trigonal HfTi2C3 (space group P-3m1, no. 164), spin-orbit: if heavy / Ziman's formula (on r²SCAN's electron-phonon coupling, with PBEsol's spin-orbit correction) / (1/ρ)(dρ/dT) of the phonon-limited resistivity at 300 K in r2SCAN with any SOC correction 0.529 % per K
hexagonal IrZn (space group P-6m2, no. 187) / Ziman's formula (on r²SCAN's electron-phonon coupling, with PBEsol's spin-orbit correction) / (1/ρ)(dρ/dT) of the phonon-limited resistivity at 300 K in r2SCAN with any SOC correction 0.351 % per K
CaZr2Ir2 (space group I4/mmm), spin-orbit: if heavy / Ziman's formula (on r²SCAN's electron-phonon coupling, with PBEsol's spin-orbit correction) / (1/ρ)(dρ/dT) of the phonon-limited resistivity at 300 K in r2SCAN with any SOC correction 0.354 % per K
monoclinic TaMo7 (space group C2/m, no. 12), spin-orbit: if heavy / Ziman's formula (on r²SCAN's electron-phonon coupling, with PBEsol's spin-orbit correction) / (1/ρ)(dρ/dT) of the phonon-limited resistivity at 300 K in r2SCAN with any SOC correction 0.382 % per K
orthorhombic Ta3Mo5 (space group Immm, no. 71) / Ziman's formula (on r²SCAN's electron-phonon coupling, with PBEsol's spin-orbit correction) / (1/ρ)(dρ/dT) of the phonon-limited resistivity at 300 K in r2SCAN with any SOC correction 0.376 % per K
K3Au7 (space group Cmmm) / Ziman's formula (on r²SCAN's electron-phonon coupling, with PBEsol's spin-orbit correction) / (1/ρ)(dρ/dT) of the phonon-limited resistivity at 300 K in r2SCAN with any SOC correction 0.338 % per K
ScTaC2 (space group R-3m) / Ziman's formula (on r²SCAN's electron-phonon coupling, with PBEsol's spin-orbit correction) / (1/ρ)(dρ/dT) of the phonon-limited resistivity at 300 K in r2SCAN with any SOC correction 0.474 % per K
MnP-type ZrTe (space group Pnma) / Ziman's formula (on r²SCAN's electron-phonon coupling, with PBEsol's spin-orbit correction) / (1/ρ)(dρ/dT) of the phonon-limited resistivity at 300 K in r2SCAN with any SOC correction 0.356 % per K
tetragonal MgPt5Si (space group P4/mmm, no. 123) / Ziman's formula (on r²SCAN's electron-phonon coupling, with PBEsol's spin-orbit correction) / (1/ρ)(dρ/dT) of the phonon-limited resistivity at 300 K in r2SCAN with any SOC correction 0.353 % per K
YAuIn2 (space group Cmcm), spin-orbit: if heavy / Ziman's formula (on r²SCAN's electron-phonon coupling, with PBEsol's spin-orbit correction) / (1/ρ)(dρ/dT) of the phonon-limited resistivity at 300 K in r2SCAN with any SOC correction 0.343 % per K
hexagonal Hf6NiSb2 (space group P-62m, no. 189) / Ziman's formula (on r²SCAN's electron-phonon coupling, with PBEsol's spin-orbit correction) / (1/ρ)(dρ/dT) of the phonon-limited resistivity at 300 K in r2SCAN with any SOC correction 0.351 % per K
monoclinic TaV2C (space group C2/m, no. 12), spin-orbit: if heavy / Ziman's formula (on r²SCAN's electron-phonon coupling, with PBEsol's spin-orbit correction) / (1/ρ)(dρ/dT) of the phonon-limited resistivity at 300 K in r2SCAN with any SOC correction 0.411 % per K